Computed values

formula, space group, theory, inverse range of the screening [Å⁻¹]
behierite (tantalum orthoborate), -, a fit to the RPA's screening (on r²SCAN's bands), 1.51
Cd4SeS3, "P-43m, no. 215", a fit to the RPA's screening (on r²SCAN's bands), 1.21
K2BeSe2, Ibam, a fit to the RPA's screening (on r²SCAN's bands), 1.19
AlN, F-43m, a fit to the RPA's screening (on r²SCAN's bands), 1.38
LaSr3P3, "R3c, no. 161", a fit to the RPA's screening (on r²SCAN's bands), 1.23
PbC2NH8I2Br, "P1, no. 1", a fit to the RPA's screening (on r²SCAN's bands), 1.10
Bi2O3 (bismuth sesquioxide), "Fd-3m, no. 227", a fit to the RPA's screening (on r²SCAN's bands), 1.27
ZnBeO2, I-42d, a fit to the RPA's screening (on r²SCAN's bands), 1.49
ThSrAs2, "R-3m, no. 166", a fit to the RPA's screening (on r²SCAN's bands), 1.23
MgBe2O3, Cmc21, a fit to the RPA's screening (on r²SCAN's bands), 1.48
BaSiAt, "I-4, no. 82", a fit to the RPA's screening (on r²SCAN's bands), 1.08
SnGeSi2, "I-42d, no. 122", a fit to the RPA's screening (on r²SCAN's bands), 1.19
AlInCu2Se4, "I-4, no. 82", a fit to the RPA's screening (on r²SCAN's bands), 1.20
Al2Ga2InSb5, "C2, no. 5", a fit to the RPA's screening (on r²SCAN's bands), 1.13
GeSiO4, "Cmmm, no. 65", a fit to the RPA's screening (on r²SCAN's bands), 1.56
Ti2PbGeO6, "R3, no. 146", a fit to the RPA's screening (on r²SCAN's bands), 1.29